Computed values

| Formula | Symmetry | System | Functional | Result |
|---|---|---|---|---|
| Au3Ag2Sn | C2/m, No. 12 | (001) in-plane biaxial strain of -2.4% | PBEsol | density of states within about 0.2 eV of the Fermi level 0.213 states/eV per atom; mean in-plane stress, positive in tension -6.339 GPa |
| rutile ruthenia | - | (001) in-plane biaxial strain of +2.4% | PBEsol | density of states within about 0.2 eV of the Fermi level 0.695 states/eV per atom; energy relative to the unstrained cell 14.37 meV/atom; mean in-plane stress, positive in tension 8.858 GPa |